Computed values

When MgMnHfSe4 (Imma) is calculated with DFT (r2SCAN) (remark: without LO-TO splitting), the highest optical phonon frequency at Γ is 301 cm-1.

When p-type carriers in Bi<sub>2</sub>CaBa<sub>2</sub> (Cmc2<sub>1</sub>) is calculated with r2SCAN+SOC (remark: The undoped crystal's own electrons and holes change the coefficient by 10 μV/K or more up to 10¹⁸ per cm³ at 900 K, and the second set's often at heavier doping and lower temperature too. Those values hang on the gap, and on giving electrons and holes the same relaxation time. r2SCAN usually makes a gap too narrow. HSE06 gives these bands a gap of 0.95 eV), the peak thermoelectric power factor per relaxation time at 300 K is 4.3 ×10¹⁰ W/(m K² s), the peak thermoelectric power factor per relaxation time at 600 K is 9.2 ×10¹⁰ W/(m K² s) and the peak thermoelectric power factor per relaxation time at 900 K is 12 ×10¹⁰ W/(m K² s).